When gaseous MoH2Cl3 (name: trichlorodihydridomolybdenum) is calculated with ωB97X-D3(BJ), the zero-point energy is 0.482 eV, the lowest vibrational frequency in the harmonic approximation is 58 cm^-1 and the highest harmonic frequency is 2143 cm^-1.
When the fluorine-on-oxygen substitutional defect in amorphous indium-gallium-zinc oxide (In:Ga:Zn molar ratio of 1:3:2) (O site originally coordinated by Ga (1.89 Å) and three Zn (1.99, 1.99 and 2.00 Å)) is calculated with HISS (remark: a learned potential made the glass; not checked against measurements; one site in one model; the ion has left its site, so it's more like an interstitial near a neutral vacancy; includes a lasting rearrangement of the glass), the Ec − ε(+/-) is -0.37 eV.
When the reaction CoCp(CO)2* + H* → Co(CO)2* + CpH* on Si-terminated CoSi2(111) is calculated with rev-vdW-DF2 (remark: this method missed its lab check; DFT didn't follow the whole path), the activation energy Ea (reference: reactants adsorbed separately) is 1.37 eV.
We ran DFT (r2SCAN) on As on Zn's site in wurtzite ZnO (space group P63mc) (charge +1, atom: Zn with 4 O at 1.94 to 2.12 Å, 3.2 Å from the defect) and found that its ground-state Bader charge of Zn is 1.27 e and its change in Zn Bader charge relative to the perfect crystal is 0.00 e.
We ran HSE06 ΔSCF on r²SCAN+rVV10 geometries on a surface O atom (bonded to 2 H and Hf; donating an H bond to O; 0.1 Å below the adsorbate-free surface's top heavy atom) beside reacted SiCl4 (split into Cl3Si (on O) and Cl (on Hf)) on amorphous HfO2 with 6.7 OH per nm² (coverage 0.84 per nm²) (remark: its lab check passed, but had no case like this; one small patch, and a learned potential made the glass; other products may be lower) and found that its binding energy Eb of the oxygen 1s level with respect to the vacuum level of the surface without adsorbates (calibrated to one measured line) is 538.94 eV and its ΔEB(O 1s) relative to the substrate line is 4.59 eV.
We ran r²SCAN-D4//PBE0-D3(BJ) on the gas-phase reaction GeBr4 + H2S → GeBr3(SH) + HBr (remark: not checked against measurements; the barrier from the reactants' complex may be much higher) and found that its apparent enthalpy barrier of the single step at 298 K, relative to infinitely separated reactants is 108.0 kJ/mol.
We ran r²SCAN+rVV10 on trifluoroacetylacetone (enol) adsorbed on hydroxylated anatase TiO2(001), with 4.7 terminal OH per nm² (adsorbed without dissociation, 0.78/nm²) (remark: the real surface's reconstruction is left out) and found that its closest bonding distance of adsorbate O to surface Ti is 2.32 Å, its O-H(surf)···O hydrogen bond length (shortest, H···O) is 2.14 Å, its largest change in C–O bond distance upon adsorption is 0.018 Å and its largest Δd(C-C) on adsorption is -0.014 Å.
We ran DD-r²SCAN on N on O's site next to interstitial Cu in α-Al2O3 (space group R-3c) (in its lowest form at each charge) (remark: the supercell may bias an open shell's anisotropy; not checked against measurements) and found that its minimum eigenvalue of the elastic dipole tensor P(q = +2), electron chemical potential at the VBM (positive for a defect that expands the host) is 9.9 eV, its middle eigenvalue of the elastic dipole tensor, charge state +2, EF at the valence band maximum (positive for lattice expansion) is 10.7 eV and its largest principal value of the elastic dipole tensor in charge state +2 with the Fermi level at the VBM (positive for lattice expansion) is 43.3 eV.
We ran r²SCAN+rVV10 on atomic Br adsorbed on bare NiAl(110) (coverage 1.08 per nm²) and found that its closest bonding distance of adsorbate Br to surface Ni is 2.55 Å and its closest bonding distance of adsorbate Br to surface Al is 2.53 Å.
When polar orthorhombic (Pca21) ZrO2 with Ba on 3.12% of the cation sites and compensating vacancies on 1.56% of the O sites (zero external stress, random alloy modelled by one Zr31BaO63 SQS) is calculated with hybrid DFT (HSE06) (remark: not checked against measurements), the lattice parameter a is 5.289 Å, the b-axis lattice constant is 5.062 Å and the c-axis length is 5.111 Å.
We ran r²SCAN on PBEsol geometries on a random distribution of interstitial nitrogen in scandium trialuminide (space group Pm-3m) (c = 5.8/100 per lattice site) and found that its approximate relative contribution of scandium to the PDOS at EF is 64 %, its approximate relative contribution of aluminum to the PDOS at EF is 32 % and its approximate relative contribution of nitrogen to the PDOS at EF is 4 %.
We ran DFT (r2SCAN) on a peroxide center from intrinsic hole trapping (q = +2) in amorphous indium-gallium-zinc oxide with a metal atom ratio of 2:1:2 (average for sites at the top of the valence band, Fermi energy at the bottom of the conduction band, relative to the film without the defect) (remark: a learned potential made the glass; not checked against measurements, and a related check on crystals missed) and found that its formation energy in charge state +2 is 2.64 eV.
When BH3* → BH2* + H* on Mo(110) precovered with 7.1 F/nm² (lateral cell area: 1.12 nm²) is calculated with RPBE//rev-vdW-DF2 (remark: the layer rearranges into a higher form than its reference, and a lower one may exist; any barrier to entering the layer is left out), the apparent activation energy relative to the gas-phase reactant is -1.16 eV.
We ran DFT (LDA) on Ce-doped m-HfO2 (P21/c), 6.25 cat% Ce (-2% biaxial strain relative to the polar phase's (001) plane, lowest-energy orientation for this phase, one Hf30Ce2O64 SQS cell) (remark: not checked against measurements) and found that its energy relative to the polar orthorhombic Pca2_1 film is -20.6 meV per formula unit.
When SiH2Cl2 adsorbed on Si-terminated C54-TiSi2(111) precovered with 10.3 Cl per nm² (1.36 nm² cell) is calculated with rev-vdW-DF2 (remark: this method missed its lab check on clean surfaces; the surface itself rearranges; the layer rearranges into a lower form than its reference; an adsorbed state may be short-lived; the layer has a lower arrangement that the search missed; may include a further rebuilding of the surface; it binds differently on the clean surface), the change in E_ads with respect to the pristine surface (positive = less strongly bound) is 0.18 eV.
When the reconstructed hydroxylated (0001) surface of hexagonal La2O3 with 2.5 of its OH groups per nm² replaced by chlorine (A = 1.20 nm² per surface cell) is calculated with r²SCAN+rVV10, the back bonds broken per computational cell is 0.0.